Compound & Symmetry & System & Method & Result \\
\hline
ordered Hf$_{0.25}$Ti$_{0.75}$N & No. 12 & under biaxial strain of +1.2% in the (100) plane & DFT (PBEsol) & D(E) averaged from about 0.4 eV below to about 0.4 eV above E$_{F}$ 0.398 states/eV per atom; E$_{strained}$ − E$_{unstrained}$ 4.634 meV atom⁻¹; average in-plane normal stress (+ tensile, − compressive) 6.348 GPa \\
ordered In$_{0.5}$Ga$_{0.5}$N & No. 8 & under uniaxial strain of -3% in the [001] direction & r²SCAN+D3(BJ) & effective mass of electrons 0.10 m_e \\